Calculated properties

Cs2K2Mg4SbAs3 (space group I4mm), -0.75% biaxial strain in the (001) plane / PET-OMAD-S (machine-learned potential) (remark: without LO-TO splitting) / maximum zone-center phonon frequency (no LO-TO splitting) 304 1/cm
Zr3TiV4Ge4 (space group No. 107) / PBEsol (remark: without LO-TO splitting) / maximum zone-center phonon frequency (no LO-TO splitting) 315 1/cm
Cu2VS4 (space group No. 111), +2.4% biaxial strain in the (001) plane / optB88-vdW (remark: without LO-TO splitting) / maximum zone-center phonon frequency (no LO-TO splitting) 446 1/cm
VP2 (space group No. 12), +1.6% uniaxial strain along [001], other dimensions held / PET-MAD-S 1.6 (machine-learned potential) (remark: without LO-TO splitting) / maximum zone-center phonon frequency (no LO-TO splitting) 413 1/cm
NbNi2 (space group No. 191) / BEEF-vdW (remark: without LO-TO splitting) / maximum zone-center phonon frequency (no LO-TO splitting) 265 1/cm
Zr2InSn (space group No. 123) / PET-OMAD-S (machine-learned potential) (remark: without LO-TO splitting) / maximum zone-center phonon frequency (no LO-TO splitting) 210 1/cm
IF3 (space group Cmc21), at 1 GPa / rVV10 (remark: without LO-TO splitting) / maximum zone-center phonon frequency (no LO-TO splitting) 545 1/cm
CaZrCl6 (space group No. 225) / PET-MAD-S 1.6 (machine-learned potential) (remark: without LO-TO splitting) / maximum zone-center phonon frequency (no LO-TO splitting) 357 1/cm
Ga2NP (space group P3m1) / PET-OMat-S+D3(BJ) (machine-learned potential) (remark: without LO-TO splitting) / maximum zone-center phonon frequency (no LO-TO splitting) 614 1/cm
Sc6InAlN8 (space group No. 160) / r²SCAN (remark: without LO-TO splitting) / maximum zone-center phonon frequency (no LO-TO splitting) 701 1/cm
Pd2Ag3 (space group C2/m) / EAM (force field) (remark: without LO-TO splitting) / maximum zone-center phonon frequency (no LO-TO splitting) 180 1/cm
InAl3Sb4 (space group Pmm2) / r2SCAN+D3(BJ)-ATM (remark: without LO-TO splitting) / maximum zone-center phonon frequency (no LO-TO splitting) 335 1/cm
GaAlN2 (space group No. 129) / r²SCAN (remark: without LO-TO splitting) / maximum zone-center phonon frequency (no LO-TO splitting) 752 1/cm
Zr5Co (space group No. 123) / EAM (force field) (remark: without LO-TO splitting) / maximum zone-center phonon frequency (no LO-TO splitting) 211 1/cm
W2PtNi (space group No. 25) / PBEsol (remark: without LO-TO splitting) / maximum zone-center phonon frequency (no LO-TO splitting) 219 1/cm
InGa3P3Sb (space group No. 160), on the lattice of InAl3P3Sb / PBEsol (remark: without LO-TO splitting) / maximum zone-center phonon frequency (no LO-TO splitting) 354 1/cm